Calculated properties

SnSi5C6 in Pmm2, orthorhombic, neutral O at an interstitial site, 48-atom supercell, elemental reference states; HSE06; ΔEf: 0.22 eV
FePtCu in Imm2, orthorhombic, neutral Pt vacancy, 27-atom supercell, elemental reference states; r²SCAN; ΔEf: 2.26 eV
Si5GeSn4 in I-4m2, tetragonal, neutral Si on the Sn site (site 1 of 2), 30-atom supercell, elemental reference states; r²SCAN; ΔEf: -0.10 eV
WMoRh2 in I4/mmm, neutral Rh vacancy, 32-atom cell, from the pure elements; r2SCAN+rVV10 (remark: doubtful: it includes the strain energy of another functional's geometry); ΔEf: 3.85 eV